a-In–Ga–Zn–O with cation ratio In:Ga:Zn = 4:2:3, O atom (bonded to 3 In and 1 Zn; 2.98 Å from the defect) at an O vacancy (charge 0; the missing O was bonded to 4 In; nearest metals In at 2.2 Å, In at 2.2 Å, In at 2.4 Å, In at 2.4 Å and In at 3.1 Å) / LAK on r2SCAN geometries (remark: such values missed their lab check; a learned potential made the glass) / C_Q(¹⁷O) 3.23 MHz
InGaZnO4 (amorphous), O atom (bonded to 2 In and 2 Zn; 2.07 Å from the defect) at interstitial H (charge -1; as a hydroxyl; nearest metals Ga at 2.4 Å, Ga at 2.6 Å, Zn at 2.9 Å, In at 2.9 Å and Zn at 3.0 Å) / HSE06 on r2SCAN geometries (remark: such values missed their lab check; a learned potential made the glass; it may ionize in a larger cell; metals trap two of the electrons, and in HSE06 such forms are almost never as stable as charge +1; includes a lasting rearrangement of the glass) / C_Q(¹⁷O) 2.28 MHz
amorphous Ga-Zn-O with Ga:Zn = 5:1, O atom (bonded to 3 Ga and 1 Zn at 1.96 to 2.15 Å), defect-free, quenched sample 1 / r2SCAN with semicore states (remark: such values missed their lab check; a learned potential made the glass) / C_Q(¹⁷O) 2.40 MHz
a-In–Ga–Zn–O with cation ratio In:Ga:Zn = 1:3:2, O atom (bonded to 2 In and 1 Ga; 3.56 Å from the defect) at interstitial H (charge -1; as a hydroxyl; nearest metals Zn at 2.5 Å, In at 2.7 Å, Ga at 2.8 Å, In at 2.8 Å and In at 3.0 Å) / DFT (r2SCAN) (remark: such values missed their lab check; a learned potential made the glass; metals trap two of the electrons, and in HSE06 such forms are almost never as stable as charge +1; includes a lasting rearrangement of the glass) / C_Q(¹⁷O) 5.84 MHz / EFG asymmetry parameter η 0.43
a-In–Ga–Zn–O with cation ratio In:Ga:Zn = 3:2:1, O atom (bonded to 2 In and 1 Ga at 1.82 to 2.22 Å), defect-free, quenched sample 2 / LAK on r2SCAN geometries (remark: such values missed their lab check; a learned potential made the glass) / C_Q(¹⁷O) 4.28 MHz
amorphous In-Ga-Zn oxide (In:Ga:Zn = 5:1:3), O atom (bonded to 1 In, 1 Ga and 2 Zn; 3.95 Å from the defect) at an O vacancy holding two H (charge +2; as one H on metal and a hydroxyl; the missing O was bonded to 2 In and 1 Zn; nearest metals In at 2.0 Å, In at 2.1 Å, Zn at 2.3 Å, In at 3.2 Å and Zn at 3.3 Å) / LAK on r2SCAN geometries (remark: such values missed their lab check; a learned potential made the glass) / C_Q(¹⁷O) -2.53 MHz
amorphous In-Zn-O with In:Zn = 1:1, O atom (bonded to 2 In and 2 Zn; 3.11 Å from the defect) at an O vacancy holding one H (charge +1; as H on metal; the missing O was bonded to 3 In and 1 Zn; nearest metals Zn at 1.9 Å, In at 2.2 Å, In at 2.6 Å, In at 2.7 Å and Zn at 2.7 Å) / LAK on r2SCAN geometries (remark: such values missed their lab check; a learned potential made the glass) / C_Q(¹⁷O) -1.69 MHz
a-In–Ga–Zn–O with cation ratio In:Ga:Zn = 2:3:1, O atom (bonded to 1 In and 2 Ga; 2.93 Å from the defect) at interstitial H (charge -1; as H on metal; nearest metals In at 1.8 Å, Ga at 1.8 Å, Zn at 2.8 Å, Ga at 3.0 Å and In at 3.1 Å) / DFT (r2SCAN) (remark: such values missed their lab check; a learned potential made the glass; usually not the lowest form at this charge) / C_Q(¹⁷O) 3.65 MHz / EFG asymmetry parameter η 0.83
amorphous In-Ga-Zn oxide (In:Ga:Zn = 2:2:1), O atom (bonded to 1 In, 1 Ga and 2 Zn at 1.85 to 2.19 Å), defect-free, quenched sample 8 / HSE06 on r2SCAN geometries (remark: such values missed their lab check; a learned potential made the glass) / C_Q(¹⁷O) 3.15 MHz
amorphous In-Ga-Zn oxide (In:Ga:Zn = 5:1:6), O atom (bonded to 1 In, 1 Ga and 2 Zn; 3.79 Å from the defect) at interstitial H (charge +1; as a hydroxyl; nearest metals Zn at 2.6 Å, Ga at 2.7 Å, Zn at 2.8 Å, Zn at 2.8 Å and In at 2.9 Å) / HSE06 on r2SCAN geometries (remark: such values missed their lab check; a learned potential made the glass) / C_Q(¹⁷O) -1.93 MHz
amorphous In-Ga-Zn oxide (In:Ga:Zn = 4:1:1), O atom (bonded to 2 In, 1 Ga and 1 Zn at 2.00 to 2.24 Å), defect-free, quenched sample 2 / DFT (r2SCAN) (remark: such values missed their lab check; a learned potential made the glass) / C_Q(¹⁷O) -1.91 MHz / EFG asymmetry parameter η 0.37
amorphous In-Ga-Zn oxide (In:Ga:Zn = 1:1:2), O atom (bonded to 2 In and 1 Zn at 1.85 to 2.09 Å), defect-free, quenched sample 1 / HSE06 on r2SCAN geometries (remark: such values missed their lab check; a learned potential made the glass) / C_Q(¹⁷O) 5.59 MHz